Simulation summary

According to r²SCAN, MgIn2Se4 (space group Imma) has an electronic contribution to the dielectric constant from r2SCAN of 8.10.
At the r²SCAN level, Cu2ZnHfTe4 (space group I-4) shows an electronic contribution to the dielectric constant from r2SCAN of 10.18.
At the r²SCAN level, Ca2HfTiO6 (space group R3) shows an electronic contribution to the dielectric constant from r2SCAN of 4.04.
According to r²SCAN, Mg3SeS2 (space group Immm) has an electronic contribution to the dielectric constant from r2SCAN of 5.18.
At the r²SCAN level, Sr4La5In5Ta2O24 (space group P-1) shows an electronic contribution to the dielectric constant from r2SCAN of 4.30.
At the r²SCAN level, Sr23HgSi8O40 (space group P2) shows an electronic contribution to the dielectric constant from r2SCAN of 3.26.
According to r²SCAN, LiBaSb (space group P63/mmc) has an electronic contribution to the dielectric constant from r2SCAN of 8.48.
According to r²SCAN, Cd2AlTaO6 (space group R3) has an electronic contribution to the dielectric constant from r2SCAN of 4.27.